Computed values

formula, space group, case, theory, strain normal to the (0001) plane [%]
Ga7N2P2As3, "R3m, rhombohedral", -0.75% biaxial strain in the (0001) plane, DFT (r2SCAN), 0.352
InGaO3 (indium gallium oxide), "R3c, rhombohedral", -0.75% biaxial strain in the (0001) plane, DFT (r2SCAN), 0.650
In3Al2GaSb6 (indium aluminum gallium antimonide), "P31m, trigonal", -0.75% biaxial strain in the (0001) plane, DFT (r2SCAN), 0.345
Sc3Zn2Ga, P-3m1, -0.8% biaxial strain in the (0001) plane, DFT (r2SCAN), 0.284
wurtzite BeTe, P63mc, +2.4% biaxial strain in the (0001) plane, DFT (r2SCAN), -0.705
TiSe2 (titanium selenide), "P6_3mc, hexagonal", -0.8% biaxial strain in the (0001) plane, r2SCAN+D3(BJ), 0.403
Sn2Pb2SeTe3, "R3m, rhombohedral", -0.5% biaxial strain in the (0001) plane, hybrid DFT (HSE06), 0.600
Ga2Al2N3P, P3m1, +1.6% biaxial strain in the (0001) plane, DFT (r2SCAN), -0.857